{"compound": "clean (10-10) facet of AlN", "system": "ordered monolayer of the thiol C12H23F3S (R-SH → RS* + H*, R = 12,12,12-trifluorododecyl, H* on a surface anion)", "method": "BEEF-vdW on rev-vdW-DF2 geometries", "remark": "not checked against measurements; a small difference, which magnifies errors", "incremental reaction energy per added molecule (2.59 → 3.24 nm⁻², negative if exothermic) [eV]": -3.9, "incremental reaction energy per added molecule (3.24 → 4.32 nm⁻², negative if exothermic) [eV]": -2.9}
{"compound": "bare wurtzite ZnO(10-10)", "system": "ordered monolayer of the carboxylic acid C8H8O2 (R-COOH → RCOO* + H*, R = benzyl, H* on a surface anion)", "method": "BEEF-vdW on rev-vdW-DF2 geometries", "remark": "not checked against measurements; a small difference, which magnifies errors", "incremental reaction energy per added molecule (2.39 → 2.98 nm⁻², negative if exothermic) [eV]": -2.4, "incremental reaction energy per added molecule (2.98 → 3.98 nm⁻², negative if exothermic) [eV]": -1.3}
{"compound": "bare rutile GeO2(110)", "system": "ordered monolayer of the alcohol C8H18O (R-OH → RO* + H*, R = octyl, H* on a surface anion)", "method": "BEEF-vdW on rev-vdW-DF2 geometries", "remark": "not checked against measurements; sensitive to the slab's thickness; a small difference, which magnifies errors; at one density or more, protons moved, so the layer isn't quite the equation's product", "incremental reaction energy per added molecule (2.80 → 3.74 nm⁻², negative if exothermic) [eV]": -1.5, "incremental reaction energy per added molecule (3.74 → 4.20 nm⁻², negative if exothermic) [eV]": 0.8}
{"compound": "bare rutile SnO2(110)", "system": "ordered monolayer of the phosphonic acid C11H26NO3P (R-PO(OH)2 → RPO3H* + H*, R = 11-aminoundecyl, H* on a surface anion)", "method": "r²SCAN+rVV10 on rev-vdW-DF2 geometries", "remark": "not checked against measurements; sensitive to the slab's thickness; a small difference, which magnifies errors; at one density or more, a proton has passed between the heads, so the equation gives their average form; at one density or more, protons moved, so the layer isn't quite the equation's product", "incremental reaction energy per added molecule (2.33 → 3.11 nm⁻², negative if exothermic) [eV]": -3.3}
{"compound": "bare (111)-oriented aluminum surface", "system": "ordered monolayer of the carboxylic acid C5H10O2 (R-COOH → RCOO* + ½ H2, R = butyl)", "method": "optB88-vdW on rev-vdW-DF2 geometries", "remark": "not checked against measurements; a thicker slab binds a little more weakly; a small difference, which magnifies errors", "incremental reaction energy per added molecule (3.63 → 4.15 nm⁻², negative if exothermic) [eV]": -1.9, "incremental reaction energy per added molecule (4.15 → 4.84 nm⁻², negative if exothermic) [eV]": -2.3}
{"compound": "bare (111)-oriented gold surface", "system": "ordered monolayer of the carboxylic acid C12H24O3 (R-COOH → RCOO* + ½ H2, R = 11-hydroxyundecyl)", "method": "optB88-vdW on rev-vdW-DF2 geometries", "remark": "not checked against measurements; without the herringbone reconstruction; a small difference, which magnifies errors", "incremental reaction energy per added molecule (3.92 → 4.58 nm⁻², negative if exothermic) [eV]": -1.0, "incremental reaction energy per added molecule (4.58 → 5.49 nm⁻², negative if exothermic) [eV]": -1.9}
{"compound": "Si(111), with one OH on each top Si atom", "system": "ordered monolayer of the silanetriol C4H12O3Si (O-H* + R-Si(OH)3 → O-Si(OH)2R* + H2O, R = butyl)", "method": "BEEF-vdW on rev-vdW-DF2 geometries", "remark": "not checked against measurements; the silanes aren't cross-linked; a small difference, which magnifies errors", "incremental reaction energy per added molecule (3.13 → 3.91 nm⁻², negative if exothermic) [eV]": -0.4}
{"compound": "bare β-Mo2N(001)", "system": "ordered monolayer of the amine C18H39N (R-NH2 → RNH2*, R = octadecyl)", "method": "rev-vdW-DF2", "remark": "not checked against measurements; r2SCAN+rVV10's magnetism here may be an artefact; the uncoated surface has a lower, rebuilt form; a small difference, which magnifies errors", "incremental reaction energy per added molecule (3.69 → 5.54 nm⁻², negative if exothermic) [eV]": -2.0}
{"compound": "bare (101) surface of anatase TiO2", "system": "ordered monolayer of the phosphonic acid C6H6F9O3P (R-PO(OH)2 → RPO3H* + H*, R = 1H,1H,2H,2H-perfluorohexyl, H* on a surface anion)", "method": "optB88-vdW on rev-vdW-DF2 geometries", "remark": "not checked against measurements; a small difference, which magnifies errors", "incremental reaction energy per added molecule (2.07 → 2.58 nm⁻², negative if exothermic) [eV]": -3.4, "incremental reaction energy per added molecule (2.58 → 3.45 nm⁻², negative if exothermic) [eV]": -2.9}
{"compound": "bare Re(0001)", "system": "ordered monolayer of the carboxylic acid C5H10O2 (R-COOH → RCOO* + ½ H2, R = butyl)", "method": "rev-vdW-DF2", "remark": "not checked against measurements; a small difference, which magnifies errors", "incremental reaction energy per added molecule (3.81 → 4.36 nm⁻², negative if exothermic) [eV]": -2.2, "incremental reaction energy per added molecule (4.36 → 5.08 nm⁻², negative if exothermic) [eV]": -1.4}
{"compound": "clean (100) facet of TiN", "system": "ordered monolayer of the phosphonic acid C6H2F5O3P (R-PO(OH)2 → RPO3H* + ½ H2, R = pentafluorophenyl)", "method": "optB88-vdW on rev-vdW-DF2 geometries", "remark": "not checked against measurements; a small difference, which magnifies errors", "incremental reaction energy per added molecule (2.80 → 3.20 nm⁻², negative if exothermic) [eV]": -6.2, "incremental reaction energy per added molecule (3.20 → 3.74 nm⁻², negative if exothermic) [eV]": -4.1}
{"compound": "bare (0001)-oriented cobalt surface", "system": "ordered monolayer of the thiol C11H22S (R-SH → RS* + ½ H2, R = undec-10-enyl)", "method": "r²SCAN+rVV10 on rev-vdW-DF2 geometries", "remark": "not checked against measurements; a small difference, which magnifies errors", "incremental reaction energy per added molecule (3.81 → 4.76 nm⁻², negative if exothermic) [eV]": -2.5, "incremental reaction energy per added molecule (4.76 → 5.44 nm⁻², negative if exothermic) [eV]": -2.4}